According to r²SCAN, NdZnPO (R-3m, No. 166) has a mean phonon frequency (Nd) of 136 cm-1, a mean phonon frequency (Zn) of 140 cm-1, a mean phonon frequency (P) of 275 cm-1 and a mean phonon frequency (O) of 380 cm-1.
According to r²SCAN, Sc4OsCl4 (C2/c) has a mean phonon frequency (Sc) of 212 cm-1, a mean phonon frequency (Os) of 140 cm-1 and a mean phonon frequency (Cl) of 169 cm-1.
According to r²SCAN, Rb2Si4O9 (P63/m) has a rms displacement at 298 K (Rb, c) of 0.097 Å, a rms displacement at 298 K (Rb, perpendicular to c) of 0.104 Å, a rms displacement at 298 K (Si, c) of 0.059 Å, a rms displacement at 298 K (Si, perpendicular to c) of 0.060 Å, a rms displacement at 298 K (O, c) of 0.087 Å and a rms displacement at 298 K (O, perpendicular to c) of 0.081 Å.
According to r²SCAN, PtSnSe (Pca21) (at 600 K) has a cubic forces at classical thermal displacements percent of harmonic of 21, a four phonon percent of heat carrying phonons scattering of 6 and a tunnelling percent of conductivity of 2.
According to r²SCAN, Ca3PN (Pnma) has a static dielectric constant of 22.
According to r²SCAN, CdC<sub>2</sub>O<sub>4</sub> (P2<sub>1</sub>/c, No. 14) (temperature: 300 K) has a frequency below which heat is carried in 100 nm grains (50%) of 61 cm-1 and a frequency below which heat is carried in 100 nm grains (90%) of 138 cm-1.
According to r2SCAN+U, Cs<sub>2</sub>RbV<sub>3</sub>F<sub>12</sub> (P-1, No. 2) has a rms displacement at 298 K (V, a) of 0.103 Å, a rms displacement at 298 K (V, b) of 0.087 Å, a rms displacement at 298 K (V, c) of 0.087 Å, a rms displacement at 298 K (F, a) of 0.152 Å, a rms displacement at 298 K (F, b) of 0.142 Å and a rms displacement at 298 K (F, c) of 0.141 Å.
At the HSE06 + SOC level, holes in BaLaAgSe3 (Cmcm) shows a Seebeck coefficient at 900 K (doping 1e+18 per cm³) of 659 μV/K, a Seebeck coefficient at 900 K (doping 1e+19 per cm³) of 462 μV/K, a Seebeck coefficient at 900 K (doping 1e+20 per cm³) of 269 μV/K and a Seebeck coefficient at 900 K (doping 1e+21 per cm³) of 111 μV/K.
At the r2SCAN+rVV10 level, AgAl3As2Te2 (P-4m2) (at 300 K) shows a lattice thermal conductivity of 2.8 W/(m K), an isotopically pure lattice thermal conductivity of 2.8 W/(m K), a lattice thermal conductivity in 100 nm grains of 2.1 W/(m K), a lattice thermal diffusivity of 2.0 mm²/s, an isochoric heat capacity of 1.44 MJ/(m³ K) and a heat capacity weighted anharmonic linewidth percent of frequency of 2.0.
According to HSE06 + SOC, free holes in LaScO<sub>2</sub>S (P4mm, No. 99) has a highest power factor over relaxation time (300 K) of 8.6 ×10¹⁰ W/(m K² s), a highest power factor over relaxation time (600 K) of 26 ×10¹⁰ W/(m K² s) and a highest power factor over relaxation time (900 K) of 43 ×10¹⁰ W/(m K² s).
At the HSE06 + SOC level, electrons in Na2GeO3 (Cmc21) shows a highest power factor over relaxation time (300 K) of 2.7 ×10¹⁰ W/(m K² s), a highest power factor over relaxation time (600 K) of 7.6 ×10¹⁰ W/(m K² s) and a highest power factor over relaxation time (900 K) of 14 ×10¹⁰ W/(m K² s).
According to r2SCAN + SOC, free holes in TlBiS<sub>2</sub> (R-3m, No. 166) (remark: The undoped crystal's own electrons and holes change the coefficient by 10 μV/K or more up to 10¹⁸ per cm³ at 300 K, up to 10¹⁹ at 600 K and up to 10¹⁹ at 900 K, and the second set's often at heavier doping and lower temperature too. Those values, of which some even have their sign reversed, hang on the gap, and on giving electrons and holes the same relaxation time. r2SCAN usually makes a gap too narrow. HSE06 gives these bands a gap of 0.27 eV) has a Seebeck coefficient at 300 K (doping 1e+18 per cm³) of 219 μV/K, a Seebeck coefficient at 300 K (doping 1e+19 per cm³) of 104 μV/K and a Seebeck coefficient at 300 K (doping 1e+20 per cm³) of 81 μV/K.
At the r2SCAN+rVV10 and r2SCAN level, MgInAlSe4 (I-4) (remark: signs depend on the cell's orientation) shows a piezoelectric strain coefficient (d14) of 7.8 pC/N, a piezoelectric strain coefficient (d15) of 0.4 pC/N, a piezoelectric strain coefficient (d31) of 0.6 pC/N and a piezoelectric strain coefficient (d36) of 10.6 pC/N.
According to r²SCAN, Ti<sub>5</sub>Si<sub>3</sub> (I4/mcm, No. 140) has a vibrational free energy (50 K) of 49 meV/atom, a vibrational free energy (100 K) of 48 meV/atom, a vibrational free energy (200 K) of 38 meV/atom, a vibrational free energy (298 K) of 19 meV/atom, a vibrational free energy (600 K) of -78 meV/atom and a vibrational free energy (1000 K) of -266 meV/atom.
According to r²SCAN, InGa3O6 (Cm) has a static dielectric constant of 14.
According to r2SCAN+rVV10, Ag2CdSnTe2Se2 (Fmm2) has a mean on site force constant (Ag) of 53 N/m, a mean on site force constant (Cd) of 72 N/m, a mean on site force constant (Sn) of 158 N/m, a mean on site force constant (Te) of 109 N/m and a mean on site force constant (Se) of 109 N/m.